Calculated properties

Calculations on cyclo[CCH(O)CH2CH2CHCHCH2CH2]_ad + O_ad → cyclo[CCH(O)CH2CH2CCHCH2CH2]_ad + OH_ad on the (100) surface of Ir with rev-vdW-DF2 yield a d(C–H) at the transition state for the bond being cleaved of 1.32 Å, a dTS(H-O), forming bond of 1.34 Å, a magnitude of the imaginary vibrational wavenumber at the saddle point, slab kept rigid of 1315 cm^-1, a net charge on the adsorbate at the saddle point (Bader partitioning) of -1.33 e and a change in forward activation energy on including zero-point energy of -0.11 eV.

Calculations on the reaction Ru(CH3)Cp(CO)2* → Ru(cyclo[CCHCHCHCH])(CH3)(CO)2* + H* on Ru(0001) precovered with 1.9 (Cp) per nm² (A = 1.59 nm²) with rev-vdW-DF2 yield a d(C–H) at the transition state for the bond being cleaved of 1.48 Å, a magnitude of the imaginary vibrational wavenumber at the saddle point, slab kept rigid of 837 cm^-1, a net charge on the adsorbate at the saddle point (Bader partitioning) of -1.33 e and a change in forward activation energy on including zero-point energy of -0.16 eV.

With rev-vdW-DF2, we obtain for CH2CH* dissociating to C2H2* + H* on Al/Cu-terminated η2-CuAl(001) (b < c < a) a d(C–H) at the transition state for the bond being cleaved of 1.55 Å, a magnitude of the imaginary vibrational wavenumber at the saddle point, slab kept rigid of 1044 cm^-1, a net charge on the adsorbate at the saddle point (Bader partitioning) of -1.76 e and a change in forward activation energy on including zero-point energy of -0.17 eV.